- Al₃In₃AsP₅ (Cm): DFT (r2SCAN) enthalpy of formation -0.53 eV/atom
- TaNb (100) surface (Cmmm), 9.8 Å thick: PET-OMAD-S (machine-learned potential) specific surface energy 2.56 J/m²
- TiHfSi₄ (010) surface (Amm2), 5.4 Å thick: PW91 workfunction 4.48 eV
- AlNbTiC (P3̄m1), Zr substitutional on Nb, 12.5% Zr doping: DFT (r2SCAN) unit cell dimension a 3.091 Å, lattice constant c 13.90 Å, ⟨d_NN⟩ (dopant site, 3-fold coordination) 2.255 Å, relative change in volume per atom 1.112 %